formula; space group; experiment; functional; r2SCAN electronic dielectric constant
rhombohedral lanthanum oxide fluoride; -; -; r2SCAN; 3.41
Sr₃BN₃; #123; -; r2SCAN; 5.11
cuprous iodide; #129; CuI (zincblende, F-43m): electronic permittivity 5.5; r2SCAN; 5.88
Ca(OH)2; P-3m1; -; r2SCAN; 2.56